* Fe5Rh (C2/m): DFT (r2SCAN) Fe 3d PDOS per atom integrated over occupied states 6.7, centroid of the occupied Fe 3d PDOS (EF = 0) -2.54 eV, Rh 4d PDOS per atom integrated over occupied states 8.4, centroid of the occupied Rh 4d PDOS (EF = 0) -3.02 eV